Simulation summary

compound  symmetry  case  functional  longitudinal modulus, as AMSET was given it [GPa]
Mg1 Sb2  I4_122  temperature: 300, bands: hse06, carriers: holes, doping: 19  strained cells' stresses (r2SCAN+rVV10)  53
La6 O12 Te1  R-3  temperature: 900, bands: hse06, carriers: electrons, doping: 19  strained cells' stresses (r2SCAN)  202
titanium dioxide-II  -  temperature: 300, bands: hse06, carriers: holes, doping: 19  strained cells' stresses (r2SCAN)  354
copper antimony ditelluride  P3m1  temperature: 300, bands: hse06, carriers: holes, doping: 19  strained cells' stresses (r2SCAN)  86
silicon telluride  C2/m  temperature: 900, bands: hse06, carriers: electrons, doping: 19  strained cells' stresses (r2SCAN)  14
Pb8 S11  C2  temperature: 300, bands: hse06, carriers: holes, doping: 19  strained cells' stresses (r2SCAN+rVV10)  65
ThCoSb  F-43m  temperature: 900, bands: hse06, carriers: holes, doping: 19  strained cells' stresses (r2SCAN)  185
Mg6As3P  P42/nmc  -  strained cells' stresses (r2SCAN+rVV10)  90
Cs1 Cu2 Te4 V1  C2  temperature: 600, bands: hse06, carriers: holes, doping: 19  strained cells' stresses (r2SCAN+rVV10)  38
keutschite (AgCu2AsS4)  -  -  strained cells' stresses (r2SCAN)  107
Ag2 Au1 Ge2 P6 Si3  I-42m  temperature: 900, bands: hse06, carriers: holes, doping: 19  strained cells' stresses (r2SCAN)  145
O1-NiO2  P-3m1  -  strained cells' stresses (r2SCAN+U+rVV10)  157
palladium(II) bromide  R-3  -  strained cells' stresses (r2SCAN)  15
ordered GaAs0.75P0.25  P-43m  -  strained cells' stresses (r2SCAN)  143
Cd4 In6 Sb12 Te1  I-43m  temperature: 300, bands: hse06, carriers: electrons, doping: 19  strained cells' stresses (r2SCAN)  60
palladium disulfide  C2/c  temperature: 600, carriers: electrons, doping: 19  strained cells' stresses (r2SCAN+rVV10)  120
Si1 Te4 Tl2 Zn1  I-42m  temperature: 600, bands: hse06, carriers: holes, doping: 19  strained cells' stresses (r2SCAN)  43
As1 Cd1 Sb1  I2_12_12_1  temperature: 600, bands: hse06, carriers: electrons, doping: 19  strained cells' stresses (r2SCAN+rVV10)  67
cubic aluminum antimonide  -  temperature: 600, bands: hse06, carriers: electrons, doping: 19  strained cells' stresses (r2SCAN)  99
Pd1 S1 Se1  P2_12_12_1  temperature: 900, bands: hse06, carriers: electrons, doping: 19  strained cells' stresses (r2SCAN+rVV10)  81
Br5 Ca4 Sb1  C2/m  -  strained cells' stresses (r2SCAN+rVV10)  41
Ca1 Mg1 Sn2 Te4  P4mm  temperature: 300, bands: hse06, carriers: holes, doping: 19  strained cells' stresses (r2SCAN+rVV10)  81
tin monosulfide  P2_13  temperature: 300, bands: hse06, carriers: holes, doping: 19  strained cells' stresses (r2SCAN+rVV10)  38
Ag3 P6 Sn5  I-43m  temperature: 900, bands: hse06, carriers: electrons, doping: 19  strained cells' stresses (r2SCAN)  99